We ran B2GP-PLYP-D3(BJ)//ωB97X-D3(BJ) on the Cl⁻ + TaBr⁺ ion-pair channel of gas-phase TaClBr under electron impact (remark: not checked against measurements; a ground state's spin is unsure) and found that its 0 K thermochemical limit for the reaction is 8.98 eV. We ran ωB97M-V//ωB97X-D3(BJ) on the gas-phase dissociative electron attachment e⁻ + Sn(tBu)(NMe2)2 → Sn(tBu)(NMe2) + NMe2⁻ (remark: not checked against measurements) and found that its 0 K thermochemical limit for the reaction is 0.73 eV. When the gas-phase ion-pair formation e⁻ + AsH2(tBu) → AsH2⁻ + tBu⁺ + e⁻ is calculated with CCSD(T)//ωB97X-D3(BJ) (remark: not checked against measurements), the 0 K thermochemical limit for the reaction is 8.02 eV. When the gas-phase dissociative ionization e⁻ + AlH(NHtBu) → Al(NHtBu)⁺ + H + 2 e⁻ is calculated with ωB97M-V//ωB97X-D3(BJ) (remark: not checked against measurements), the 0 K thermochemical limit for the reaction is 9.49 eV. When electron-impact cracking of CHI₃ gas to CHI₂⁺ + I + 2e⁻ is calculated with r2SCAN-D4//ωB97X-D3(BJ), the 0 K thermochemical limit for the reaction is 9.49 eV. We ran r2SCAN-D4//ωB97X-D3(BJ) on the gas-phase dissociative ionization e⁻ + TaCl4(OiPr) → TaCl3(OiPr)⁺ + Cl + 2 e⁻ (remark: not checked against measurements) and found that its 0 K thermochemical limit for the reaction is 10.17 eV. When the gas-phase dissociative electron attachment e⁻ + BClI → BCl + I⁻ is calculated with CCSD(T)//ωB97X-D3(BJ) (remark: not checked against measurements), the 0 K thermochemical limit for the reaction is -1.24 eV. We ran r2SCAN-D4//ωB97X-D3(BJ) on the gas-phase ion-pair formation e⁻ + TeCl(SMe) → TeCl⁻ + SMe⁺ + e⁻ (remark: not checked against measurements) and found that its 0 K thermochemical limit for the reaction is 9.04 eV. When electron-impact cracking of Si₂H₄ gas to Si₂H₃⁺ + H + 2e⁻ (parent molecule: disilene) is calculated with ωB97M-V//ωB97X-D3(BJ) (remark: not checked against measurements), the 0 K thermochemical limit for the reaction is 10.60 eV. We ran r2SCAN-D4//ωB97X-D3(BJ) on the gas-phase dissociative electron attachment e⁻ + Hf(NMe2)(OH)2 → Hf(OH)2 + NMe2⁻ (remark: not checked against measurements) and found that its 0 K thermochemical limit for the reaction is 3.72 eV. When the gas-phase dissociative electron attachment e⁻ + FeCpH → FeH⁻ + Cp is calculated with CCSD(T)//ωB97X-D3(BJ) (remark: not checked against measurements), the 0 K thermochemical limit for the reaction is 3.14 eV. We ran PBE0-D3(BJ)//ωB97X-D3(BJ) on the gas-phase dissociative electron attachment e⁻ + c-C6H12 → C6H11 (SMILES [CH]1CCCCC1) + H⁻ (parent molecule: cyclohexane) (remark: not checked against measurements) and found that its 0 K thermochemical limit for the reaction is 3.42 eV. We ran r2SCAN-D4//ωB97X-D3(BJ) on the gas-phase dissociative electron attachment e⁻ + SnEtCl2 → SnCl2 + C2H5⁻ (remark: not checked against measurements) and found that its 0 K thermochemical limit for the reaction is 1.25 eV. We ran CCSD(T)//ωB97X-D3(BJ) on the gas-phase ion-pair formation e⁻ + MgMeCl → MgMe⁺ + Cl⁻ + e⁻ (remark: not checked against measurements) and found that its 0 K thermochemical limit for the reaction is 7.98 eV. We ran PBE0-D3(BJ)//ωB97X-D3(BJ) on the gas-phase dissociative ionization e⁻ + Ti(OtBu) → Ti + OtBu⁺ (rearranged) + 2 e⁻ (remark: not checked against measurements; a ground state's spin is unsure) and found that its 0 K thermochemical limit for the reaction is 9.96 eV. We ran ωB97M-V//ωB97X-D3(BJ) on electron-impact cracking of SiHF₂I gas to SiHF₂⁺ + I + 2e⁻ (remark: not checked against measurements) and found that its 0 K thermochemical limit for the reaction is 11.60 eV.